Simulation summary

According to ωB97M-V/SMD//B3LYP-D4, Ge(SiH3)(OH)2–SiH3 + H2O (aqueous Ge–Si cleavage, SiGe cluster model) (no further explicit solvent waters, etchant at 1 M, direct pathway, no adduct) (remark: this method missed its lab check; ωB97M-V's barriers for Ge and SiGe are far above those from measured etch rates) has a Gibbs free energy of activation ΔG‡ at 25 °C for the greatest climb from the reactants or any previously reached minimum of 180.3 kJ mol⁻¹ and a log₁₀(k_TST/s⁻¹) per bond (pure H₂O, 25 °C) of -18.8.